First-principles data

| Compound | Case | Method | Remark | Result |
|---|---|---|---|---|
| wz-GaN with Sc on 33.3% of all cation sites, added plane by plane to adjacent (0001) layers | stress-free, Ga32Sc16N48 cell, single domain | r²SCAN | not checked against measurements | elastic constant C11 291 GPa; elastic constant C12 121 GPa; elastic constant C13 112 GPa; elastic constant C33 288 GPa; elastic constant C44 60 GPa |
| gas-phase dissociative ionization e⁻ + GaH2(OSiMe3) → GaH2 + OSiMe3⁺ (rearranged) + 2 e⁻ | - | r2SCAN-D4//ωB97X-D3(BJ) | not checked against measurements | thermochemical onset at 0 K 10.69 eV |
| bare Cu(111) versus amorphous Si3N4 with 4.3 F and 4.3 NH per nm² | initial uptake of (cyclopentadienyl)tris(dimethylamido)hafnium with no inhibitor, precursor at 10 Pa | transition-state theory on r2SCAN+rVV10 (no better than guessing on published processes) | this method missed its lab check on sticking probabilities; first steps on ideal surfaces, not a film's selectivity; one patch of a glass that a learned potential made; the limits are for a further step that takes 1 s or no time; the slab has a lower form; this approach missed its lab check on selectivity; uptake on Cu(111) may be too high; uptake on fluorinated Si3N4 may be too low | lower limit of log10 of the uptake rate on Cu(111) over that on fluorinated Si3N4 (150 °C) 2.3; lower limit of log10 of the uptake rate on Cu(111) over that on fluorinated Si3N4 (250 °C) 3.6; lower limit of log10 of the uptake rate on Cu(111) over that on fluorinated Si3N4 (350 °C) 4.0; upper limit of log10 of the uptake rate on Cu(111) over that on fluorinated Si3N4 (150 °C) 5.5; upper limit of log10 of the uptake rate on Cu(111) over that on fluorinated Si3N4 (250 °C) 6.2; upper limit of log10 of the uptake rate on Cu(111) over that on fluorinated Si3N4 (350 °C) 6.1 |
| overall reaction MoO2Br2(g) + 3 CH3CH(CH3)OH(g) → Mo(s) + 3 CH3C(CH3)O(g) + 2 HBr(g) + 2 H2O(g) | - | CCSD(T) with measured sublimation enthalpies | - | reaction enthalpy at 298 K 1.35 eV |
| the gas-phase reaction Si(NMe2)3(NC4H8) → Si(NMe2)3 + NC4H8 | NC4H8: pyrrolidino | CCSD(T)//PBE0-D3(BJ) | not checked against measurements | bond dissociation enthalpy, ΔH_298 412.7 kJ/mol |
| gas-phase dissociation TeMe(NHMe) → TeMe + NHMe | - | r2SCAN-D4//ωB97X-D3(BJ) | not checked against measurements | bond dissociation energy (BDE) at 0 K 1.74 eV |
| isolated Ru⁰–W⁰ atom pair | lowest electronic state found, classical scattering by the repulsive part of the potential, by centre-of-mass energy | scalar-relativistic LDA | not checked against measurements | transport cross section at 100 eV 4.61 Å²; transport cross section at 300 eV 3.19 Å²; transport cross section at 1000 eV 1.93 Å²; transport cross section at 3000 eV 1.09 Å² |
| zinc oxide (ZnO) | hafnium diffusing interstitially, path: the lowest for long-range travel within one plane, charge +4 | r²SCAN | not checked against measurements | Em(ΔV/V0 = -1.5%, hydrostatic strain) 1.938 eV; Em(ΔV/V0 = +1.5%, hydrostatic strain) 1.956 eV; Em at +2% biaxial (001) in-plane strain 2.113 eV; diffusion barrier for the most favourable orientation under uniaxial [100] loading, strain -1% 1.927 eV; diffusion barrier for the most favourable orientation under uniaxial [100] loading, strain +1% 1.966 eV |